Simulation summary

DFT-r2SCAN run on Rb3Hg2Cl2F5 in I4/mmm finished: theoretical band-gap energy = 1.9 eV